Compound & Symmetry & System & Theory & Remark & Result \\
\hline
tetragonal CeO2 & I4/mmm & N atom occupying an O lattice site, biaxial ε_∥ = +1.6% on (001), doping level 1/16 & HSE06 & - & computed highest occupied to lowest unoccupied eigenvalue gap 1.903 eV; net spin magnetization integrated over the cell 1 μ_B; maximum local spin moment 0.541 μ_B \\
trigonal InGaSb2 & P3m1 & Si atom occupying a Sb lattice site (next to 3 Ga and 1 In), substitution level 1/18 & PBEsol & - & computed highest occupied to lowest unoccupied eigenvalue gap 0.000 eV \\
trigonal In5AlN6 & P3m1 & neutral antisite Al on the In sublattice (site 2 of 5), 36-atom supercell & PBE & - & computed highest occupied to lowest unoccupied eigenvalue gap 0.097 eV; computed largest eigenvalue gap in the neighborhood of the Fermi level 0.215 eV \\
In2NP & R3m & neutral P vacancy (site 2 of 2), 32-atom cell & LDA & - & computed highest occupied to lowest unoccupied eigenvalue gap 0.000 eV \\
trigonal Ga4Te2SeS & P3m1 & Hg atom occupying a Ga lattice site (site 3 of 4), x_Hg = 25% & LDA (VWN) & - & computed highest occupied to lowest unoccupied eigenvalue gap 0.000 eV \\
MgHgSe2 & R3m & Br substituting for Se (next to 1 Hg and 3 Mg), 1 in 14 & LDA & - & computed highest occupied to lowest unoccupied eigenvalue gap 0.000 eV \\
trigonal HfSnS3Se & P3m1 & As atom occupying a Se lattice site, substitution level 1/4 & rVV10 & - & computed highest occupied to lowest unoccupied eigenvalue gap 0.000 eV \\
rock-salt PbSe & - & In atom occupying a Pb lattice site, substitution level 1/16 & HSE06 & - & computed highest occupied to lowest unoccupied eigenvalue gap 0.000 eV; net spin magnetization integrated over the cell 1 μ_B; maximum local spin moment 0.257 μ_B \\
tetragonal Cu4CdZnSn2S8 & P-42m & Sb atom occupying a Sn lattice site (site 2 of 2), substitution level 1/4 & PBEsol & - & computed highest occupied to lowest unoccupied eigenvalue gap 0.000 eV \\
trigonal HfSnSSe3 & P3m1 & Br atom occupying a Se lattice site (site 2 of 3), x_Br = 16.7% & PBE0 & - & computed highest occupied to lowest unoccupied eigenvalue gap 0.000 eV \\
Si2SnGe & P-4m2 & neutral Li interstitial, 32-atom cell & PBE & - & computed highest occupied to lowest unoccupied eigenvalue gap 0.000 eV \\
Si & P-3m1 & neutral Si vacancy, 36-atom cell & HSEsol & doubtful: the step to a band edge, which was taken from another method's bands, may not hold here & computed highest occupied to lowest unoccupied eigenvalue gap 0.000 eV \\
monoclinic HfSn2Se6 & C2/m & neutral antisite Hf on the Sn sublattice, 27-atom supercell & PBE+D3(BJ) & - & computed highest occupied to lowest unoccupied eigenvalue gap 0.000 eV \\
trigonal Mo2SSe3 & P3m1 & neutral Se monovacancy (site 2 of 3), 24-atom supercell & GFN1-xTB (tight binding) & doubtful: it relaxed to a cell whose proportions differ from the given one's by over 8% & computed highest occupied to lowest unoccupied eigenvalue gap 0.154 eV \\
trigonal Ga3NP2 & P3m1 & As atom occupying a N lattice site, substitution level 1/4 & PBEsol & - & computed highest occupied to lowest unoccupied eigenvalue gap 0.000 eV \\
monoclinic In5As4Sb & Cm & neutral antisite In on the As sublattice (site 1 of 4), 30-atom supercell & WC & - & computed highest occupied to lowest unoccupied eigenvalue gap 0.000 eV \\
GeSi3 & P3m1 & Ga substituting for Ge (next to 1 Ge and 3 Si), 1 in 9 & GFN1-xTB (tight binding) & - & computed highest occupied to lowest unoccupied eigenvalue gap 0.000 eV \\
CsCl-type IrGa & Pm-3m & - & LDA & - & computed highest occupied to lowest unoccupied eigenvalue gap 0.000 eV \\
Hg3Zn3S5Se & P3m1 & Ga substituting for Zn (site 3 of 3), 1 in 9 & LDA & - & computed highest occupied to lowest unoccupied eigenvalue gap 0.000 eV \\
tetragonal MgCd2ZnTe4 & I-4 & Bi atom occupying a Te lattice site, x_Bi = 6.25% & LDA & - & computed highest occupied to lowest unoccupied eigenvalue gap 0.000 eV \\
trigonal InGa5As5Sb & P3m1 & neutral antisite As on the Ga sublattice (site 5 of 5), 36-atom supercell & r2SCAN & - & computed highest occupied to lowest unoccupied eigenvalue gap 0.000 eV \\
monoclinic Sn4Ge2Se3Te3 & Pm & - & PBEsol & - & computed highest occupied to lowest unoccupied eigenvalue gap 0.000 eV; computed largest eigenvalue gap in the neighborhood of the Fermi level 0.339 eV \\
monoclinic SiGe & Pm & neutral interstitial Ge, 32-atom supercell & r2SCAN & - & computed highest occupied to lowest unoccupied eigenvalue gap 0.000 eV \\
In2AlP2Sb & P3m1 & Sn substituting for In (site 3 of 4), 1 in 12 & HSEsol & doubtful: the step to a band edge, which was taken from another method's bands, may not hold here & computed highest occupied to lowest unoccupied eigenvalue gap 0.000 eV \\
monoclinic GeSi2 & Pm & neutral Ge monovacancy (site 4 of 4), 24-atom supercell & PBE & - & computed highest occupied to lowest unoccupied eigenvalue gap 0.000 eV \\
orthorhombic ZrSiS & Cmme & neutral antisite Si on the S sublattice, (110)-oriented, in-plane biaxial strain of +1.6%, supercell size 24 atoms & PBEsol & - & computed highest occupied to lowest unoccupied eigenvalue gap 0.000 eV \\
triclinic BiSbSeTe2 & P1 & Ge atom occupying a Bi lattice site (next to 1 Se and 5 Te), substitution level 1/6 & PBE+D3(BJ) & - & computed highest occupied to lowest unoccupied eigenvalue gap 0.000 eV \\
MgCd4ZnTe6 & Cm & Sb substituting for Cd (site 4 of 4), 1 in 12 & r2SCAN & - & computed highest occupied to lowest unoccupied eigenvalue gap 0.623 eV \\
cubic Pb4SeS3 & Pm-3m & Te atom occupying a Se lattice site, substitution level 1/4 & PW91 & - & computed highest occupied to lowest unoccupied eigenvalue gap 0.125 eV \\
monoclinic In3GaP4 & Cm & neutral antisite In on the Ga sublattice, 32-atom supercell & PBEsol & - & computed highest occupied to lowest unoccupied eigenvalue gap 0.676 eV \\
triclinic BiSb3Se2Te4 & P1 & - & HSE06 & doubtful: the k-points may have missed a band edge, or a crossing of bands & computed highest occupied to lowest unoccupied eigenvalue gap 0.196 eV \\
zinc-blende GaAs & - & - & revPBE+D3(BJ) & - & computed highest occupied to lowest unoccupied eigenvalue gap 0.170 eV \\